Simulation summary

With DFT-PBEsol, we obtain for LiZnPO4 in I-4 a me* of 0.53 m0.